Simulation summary

| formula | space group | theory | remark | formation enthalpy [eV per atom] |
|---|---|---|---|---|
| SnAgBaNaS4 | I-4 | SCAN | doubtful: it includes the strain energy of another functional's geometry | -1.17 |
| Mg3Ca3N4 | C2 | DFT (PBEsol) | - | -0.76 |
| Mg2AgCa3 | P4/mmm | DFT (PBEsol) | - | -0.15 |
| Ti2AgAl3 | Cmmm | TPSS | doubtful: it includes the strain energy of another functional's geometry | -0.35 |